DFT results

At the r2SCAN ΔSCF on r2SCAN+rVV10 geometries level, a surface Sn atom (bonded to 5 O, and to Cl of the adsorbate; 1.3 Å below the adsorbate-free surface's top heavy atom) beside reacted SiMe3Cl (split into C3H9Si (on O) and Cl (on Sn)) on bare rutile SnO2(110) (coverage 0.78 per nm²) (remark: its lab check passed, but had no case like this; other products may be lower) shows a Sn 3d5/2 XPS shift due to initial-state effects, measured from the substrate's own peak of 0.14 eV.